{"compound": "Mg6CuAg5", "space_group": "Cmmm", "method": "r2SCAN", "permittivity at 633 nm (ε1)": -11, "permittivity at 633 nm (ε2)": 20}
{"compound": "Mn2Pd4GaSb", "space_group": "R-3m", "method": "r2SCAN", "permittivity at 633 nm (ε1)": -2.9, "permittivity at 633 nm (ε2)": 9.4}
{"compound": "Ni6SnSb", "space_group": "P4/mmm", "method": "r2SCAN", "permittivity at 633 nm (ε1)": -12, "permittivity at 633 nm (ε2)": 19}
{"compound": "LaNb6Sn6", "space_group": "Immm", "method": "r2SCAN", "permittivity at 633 nm (ε1)": 1.9, "permittivity at 633 nm (ε2)": 19}